{"compound": "1,3-dimethylimidazol-2-ylidene adsorbed on bare monoclinic WO3(001)", "system": "associative (non-dissociative) adsorption at 0.92 nm⁻²", "method": "r2SCAN+rVV10", "remark": "a self-trapped state could be lower; the gap nearly closes, so it's sensitive to the cell and method", "shortest bond from adsorbate C to surface O [Å]": 1.27, "largest change in C-N bond length on adsorption [Å]": -0.013}
{"compound": "CF3 on the hydroxylated (-111) facet of monoclinic-phase ZrO2 bearing 4.5 bridging OH nm⁻²", "system": "associative (non-dissociative) adsorption at 0.75 nm⁻²", "method": "r2SCAN+rVV10", "remark": "the gap nearly closes, so it's sensitive to the cell and method; a bond of the surface opens", "shortest bond from adsorbate C to surface O [Å]": 1.29, "shortest hydrogen bond (O-H···F, from the surface's H to the acceptor) [Å]": 2.13, "largest change in C-F bond length on adsorption [Å]": 0.069}
{"compound": "C2H2 on Ir(111) bearing a (2×2) quarter layer of O at fcc sites", "system": "associative (non-dissociative) adsorption at 0.98 nm⁻²", "method": "RPBE", "remark": "a bond of the surface opens", "shortest bond from adsorbate C to surface O [Å]": 1.27}
{"compound": "CF2 adsorbed on the hydroxylated α-Al2O3 (0001) surface (15.3 bridging OH nm⁻²)", "system": "associative (non-dissociative) adsorption at 0.73 nm⁻²", "method": "r2SCAN+rVV10", "shortest bond from adsorbate C to surface O [Å]": 1.57, "shortest hydrogen bond (O-H···F, from the surface's H to the acceptor) [Å]": 2.20, "largest change in C-F bond length on adsorption [Å]": 0.090}